DFT (PBEsol) gives a single W adatom on one pseudomorphic layer of Rh grown on Ru(0001) (remark: the same calculation in r2SCAN+rVV10 missed its lab check on metal adatoms; the added element's arrangement is assumed) an energy change on adsorbing an isolated atom on the surface (negative if bound) of -7.090 eV. r2SCAN+rVV10 gives a single Cu adatom on W(110) with Ir in a quarter of its top layer (remark: this method missed its lab check on metal adatoms; the added element's arrangement is assumed) an energy change on adsorbing an isolated atom on the surface (negative if bound) of -3.912 eV. DFT (PBEsol) predicts that a single Mg adatom on Cu(100) (remark: the same calculation in r2SCAN+rVV10 missed its lab check on metal adatoms) has an energy change on adsorbing an isolated atom on the surface (negative if bound) of -1.972 eV. RPBE gives an isolated Ir adatom on strained Mo(110) (in-plane ε$_{xx}$ = ε$_{yy}$ = −1.5%) (remark: the same calculation in r2SCAN+rVV10 missed its lab check on metal adatoms) an energy change on adsorbing an isolated atom on the surface (negative if bound) of -6.682 eV. DFT (PBEsol) gives a Cu adatom on Ir(110) (remark: the same calculation in r2SCAN+rVV10 missed its lab check on metal adatoms) an energy change on adsorbing an isolated atom on the surface (negative if bound) of -4.406 eV. rev-vdW-DF2 gives a single Bi adatom on bare θ-TaN(0001), ending in Ta (remark: the same calculation in r2SCAN+rVV10 missed its lab check on metal adatoms) an energy change on adsorbing an isolated atom on the surface (negative if bound) of -4.762 eV. DFT (PBEsol) predicts that a single Ru adatom on Rh(111) with a quarter monolayer of I (remark: the same calculation in r2SCAN+rVV10 missed its lab check on metal adatoms; the adatom is metastable, as it's lower once it enters or rearranges the surface; functionals disagree on its spin; the added element's arrangement is assumed) has an energy change on adsorbing an isolated atom on the surface (negative if bound) of -5.547 eV. HSE06+D3(BJ)//r2SCAN+rVV10 gives a Pd adatom on bare GaN(10-10) (remark: the same calculation in r2SCAN+rVV10 missed its lab check on metal adatoms) an energy change on adsorbing an isolated atom on the surface (negative if bound) of -2.517 eV. RPBE gives a single Ru adatom on Ta(110) under 1.5% of biaxial tension (remark: the same calculation in r2SCAN+rVV10 missed its lab check on metal adatoms) an energy change on adsorbing an isolated atom on the surface (negative if bound) of -6.420 eV. DFT (PBEsol) gives a single adatom of Pt on a one-layer-thick MoS$_2$ sheet (remark: the same calculation in r2SCAN+rVV10 missed its lab check on metal adatoms) an energy change on adsorbing an isolated atom on the surface (negative if bound) of -3.607 eV. rev-vdW-DF2 predicts that a single Ru adatom on diamond(111), with one H on each top C atom (remark: the same calculation in r2SCAN+rVV10 missed its lab check on metal adatoms; it has partly or wholly broken a bond of the surface) has an energy change on adsorbing an isolated atom on the surface (negative if bound) of -1.248 eV. r2SCAN+rVV10 gives a single Mo adatom on monolayer MoTe2 (remark: this method missed its lab check on metal adatoms; the adatom is metastable, as it's lower once it enters or rearranges the surface; functionals disagree on its spin) an energy change on adsorbing an isolated atom on the surface (negative if bound) of -1.039 eV. RPBE predicts that a lone Co adatom on Co(0001) capped with one pseudomorphic Ni monolayer (remark: the same calculation in r2SCAN+rVV10 missed its lab check on metal adatoms; the added element's arrangement is assumed) has an energy change on adsorbing an isolated atom on the surface (negative if bound) of -2.965 eV. rev-vdW-DF2 predicts that an isolated Pt atom adsorbed on the clean α-Al$_2$O$_3$(0001) surface (remark: the same calculation in r2SCAN+rVV10 missed its lab check on metal adatoms) has an energy change on adsorbing an isolated atom on the surface (negative if bound) of -2.433 eV. DFT (PBEsol) gives an adsorbed Ru monomer on the clean (0001) surface of beta-Si$_3$N$_4$ (remark: the same calculation in r2SCAN+rVV10 missed its lab check on metal adatoms; the surface is metastable, as it has a lower form) an energy change on adsorbing an isolated atom on the surface (negative if bound) of -6.132 eV. HSE06+D3(BJ)//r2SCAN+rVV10 gives a single Ni adatom on monolayer WSe2 (remark: the same calculation in r2SCAN+rVV10 missed its lab check on metal adatoms) an energy change on adsorbing an isolated atom on the surface (negative if bound) of -1.924 eV. rev-vdW-DF2 gives a single Sb adatom on bare TiN(100) (remark: not checked against measurements; the program warned about an electronic state) an energy change on adsorbing an isolated atom on the surface (negative if bound) of -2.705 eV. r2SCAN+rVV10 predicts that a Cu adatom on Al(100) (remark: this method missed its lab check on metal adatoms) has an energy change on adsorbing an isolated atom on the surface (negative if bound) of -3.930 eV. DFT (PBEsol) predicts that a lone Rh adatom on F/Si(111) with every first-layer Si atom bearing one F (remark: the same calculation in r2SCAN+rVV10 missed its lab check on metal adatoms; it lies within the top layers, so is no ordinary adatom; an idealized termination) has an energy change on adsorbing an isolated atom on the surface (negative if bound) of -6.066 eV. r2SCAN+rVV10 gives an individual Pd adatom on the (111) face of palladium (remark: this method missed its lab check on metal adatoms; the slab's magnetism may be an artefact) an energy change on adsorbing an isolated atom on the surface (negative if bound) of -3.330 eV. DFT (PBEsol) predicts that a single Cu adatom on monolayer MoSe2 (remark: the same calculation in r2SCAN+rVV10 missed its lab check on metal adatoms) has an energy change on adsorbing an isolated atom on the surface (negative if bound) of -1.628 eV.